[r²SCAN+rVV10] amorphous SiO2 with 4.1 OH per nm², reaction O-H* + (O)2Zr(C5H5)(NMe2)* → (O)3Zr(C5H5)* + HNMe2 (later ligand exchange; following O-H* + ZrCp(NMe2)3 → O-Zr(C5H5)(NMe2)2* + HNMe2 and then O-H* + O-Zr(C5H5)(NMe2)2* → (O)2Zr(C5H5)(NMe2)* + HNMe2; the grafted Zr is bonded to two O of the surface), 1.45 nm² cell (remark: one patch of a glass that a learned potential made): ZPVE correction to the activation barrier = -0.11 eV